## orthorhombic MoGe₂ (100) on top of hexagonal BN (0001)
r²SCAN+rVV10 results
shortest film–substrate distance: 3.32 Å
potential step due to the interface dipole: 0.49 eV

## Pm-3m HoHg(110) on R-3m Sb2Te3(0001)
r²SCAN+rVV10 results
shortest film–substrate distance: 2.95 Å
potential step due to the interface dipole: -0.41 eV

## Im-3m Cs(111) on P63/mmc Na3P(0001)
r²SCAN+rVV10 results
shortest film–substrate distance: 3.58 Å
potential step due to the interface dipole: 0.38 eV

## Fd-3m YNi2(100) on Fm-3m SrO(100)
r²SCAN+rVV10 results
shortest film–substrate distance: 2.09 Å
potential step due to the interface dipole: 3.07 eV